Calculated properties

Within r²SCAN, a freestanding 0.38-nm-thick (100)-oriented thin film of Rh (Fm-3m) (2 ML thick) (remark: magnetic here, unlike the bulk, perhaps spuriously) is found to have a separation of atomic planes 1 and 2 from the top after relaxation of 1.758 Å.
Within r²SCAN, a free-standing 1.78 nm thick (110) film of Mo (Im-3m) (8 atomic layers, with 7.1 N atoms/nm² adsorbed in an ordered layer on the top face) is found to have a separation of atomic planes 1 and 2 from the top after relaxation of 2.229 Å, a separation of atomic planes 2 and 3 from the top after relaxation of 2.236 Å and a separation of atomic planes 3 and 4 from the top after relaxation of 2.230 Å.
Within r²SCAN, a freestanding 1.71-nm-thick (100)-oriented thin film of PtAl (P213) (14-atomic-layer slab, Al/Pt termination on both sides, each cut 0.92 Å above the adjacent Al/Pt layer) is found to have a separation of atomic planes 1 and 2 from the top after relaxation of 0.728 Å, a separation of atomic planes 2 and 3 from the top after relaxation of 1.618 Å and a separation of atomic planes 3 and 4 from the top after relaxation of 0.858 Å.
A free-standing 3.1 nm thick (111) film of Cu (Fm-3m) (15 atomic layers) was studied in r²SCAN, where its separation of atomic planes 1 and 2 from the top after relaxation equals 2.050 Å, its separation of atomic planes 2 and 3 from the top after relaxation equals 2.058 Å and its separation of atomic planes 3 and 4 from the top after relaxation equals 2.058 Å.
Within r²SCAN, a freestanding 0.96-nm-thick (100)-oriented thin film of Ir (Fm-3m) (5 ML thick) is found to have a separation of atomic planes 1 and 2 from the top after relaxation of 1.810 Å, a separation of atomic planes 2 and 3 from the top after relaxation of 1.949 Å and a separation of atomic planes 3 and 4 from the top after relaxation of 1.949 Å.
A freestanding 1.17-nm-thick (10-10)-oriented thin film of Ru (P63/mmc) (10-layer slab, Ru-terminated on both sides with an as-cut outer interlayer spacing of 0.78 Å, ordered N adlayer on the top surface at 8.7 atoms/nm²) was studied in r²SCAN (remark: magnetic here, unlike the bulk, perhaps spuriously), where its separation of atomic planes 1 and 2 from the top after relaxation equals 0.749 Å, its separation of atomic planes 2 and 3 from the top after relaxation equals 1.601 Å and its separation of atomic planes 3 and 4 from the top after relaxation equals 0.743 Å.
A free-standing 2.96 nm thick (110) film of IrAl (Pm-3m) (14 atomic layers) was studied in r²SCAN, where its separation of atomic planes 1 and 2 from the top after relaxation equals 2.145 Å, its separation of atomic planes 2 and 3 from the top after relaxation equals 2.113 Å and its separation of atomic planes 3 and 4 from the top after relaxation equals 2.116 Å.